{"compound": "HfCu₂In(110) surface", "space_group": "Fm-3m, cubic", "system": "8.9 Å slab", "method": "r2SCAN", "D(E) averaged from about 0.2 eV below to about 0.2 eV above EF [states/eV per atom]": 0.424}
{"compound": "Ti₂WNb₂C₅", "space_group": "R3m, rhombohedral", "system": "neutral C vacancy (V(C)) (next to 3 Nb and 3 Ti), supercell of 40 atoms", "method": "r2SCAN+SOC", "D(E) averaged from about 0.4 eV below to about 0.4 eV above EF [states/eV per atom]": 0.295}
{"compound": "Ni3Sn-type La₃Al(0001) surface", "system": "13.4 Å slab", "method": "HSE06", "E_vac − EF [eV]": 3.14}
{"compound": "MgPd4In3", "space_group": "I4/mmm", "system": "neutral Mg vacancy, 32-atom cell", "method": "r2SCAN+D3(BJ)-ATM", "D(E) averaged from about 0.4 eV below to about 0.4 eV above EF [states/eV per atom]": 0.354}
{"compound": "MgCrF6", "space_group": "P312", "system": "(11-20) surface, 4.8 Å film", "method": "PBEsol", "magnetic moment per atom [μB per atom]": 0.25}
{"compound": "Hf₃AlN", "space_group": "Cmcm, orthorhombic", "method": "r2SCAN+D3(BJ)-ATM", "average volume per atom [Å³ per atom]": 16.5}
{"compound": "Sc4RhInGa2", "space_group": "R-3m", "system": "(11-20) surface, 7.1 Å film", "method": "r2SCAN", "D(E) averaged from about 0.2 eV below to about 0.2 eV above EF [states/eV per atom]": 0.784}
{"compound": "ordered ZrTe₀.₂₅S₀.₂₅Se₁.₅", "space_group": "Pm, monoclinic", "method": "PET-OMAD-S+D3(BJ) (machine-learned potential)", "heat of formation [eV/atom]": -1.30}
{"compound": "SnSeTe(110) surface", "space_group": "C2/m, monoclinic", "system": "7.6 Å slab", "method": "HSE06", "calculated band gap [eV]": 0.00}
{"compound": "zirconium disilicide", "space_group": "C2/c, monoclinic", "method": "HSEsol", "D(E) averaged from about 0.4 eV below to about 0.4 eV above EF [states/eV per atom]": 0.217}
{"compound": "SrFeOsO6", "space_group": "P312", "method": "r2SCAN", "remark": "doubtful: the cell isn't fully relaxed", "calculated band gap [eV]": 0.00}
{"compound": "Fr₂Te₃(110) surface", "space_group": "Cmc2₁, orthorhombic", "system": "6.9 Å slab", "method": "PBEsol", "E_vac − E_CBM [eV]": 2.99}